Calculated properties

Crystal & System & Theory & Remark & Result \\
\hline
amorphous InGaZnO$_4$ generated with a cooling rate of 270 K/ps & Ga atom (neighbours O at 1.82, 1.84, 1.86, 2.02 and 2.24 Å; nearest metal Zn at 2.99 Å; 2.67 Å from the defect) at interstitial H (charge +1; as a hydroxyl; nearest metals Zn at 2.6 Å, Ga at 2.7 Å, In at 2.7 Å, Zn at 2.7 Å and Zn at 2.8 Å) & HSE06 on r2SCAN geometries & such values missed their lab check; a learned potential made the glass & nuclear quadrupole coupling constant C_Q of ⁷¹Ga -29.3 MHz; electric-field-gradient (EFG) asymmetry η 0.71 \\
(101)-oriented α-cristobalite SiO$_2$ with a single-silanol surface concentration of 4.9 × 10¹⁴ cm⁻² & Br atom (bonded to Al) of intact adsorbed AlBr3, surface coverage 0.61 nm⁻² & PBEsol ΔSCF on r2SCAN+rVV10 geometries & not checked against measurements & Br 3d5/2 core-electron binding energy shift (ΔCEBE) relative to Br bound to Al in an isolated AlBr$_3$ molecule -1.53 eV \\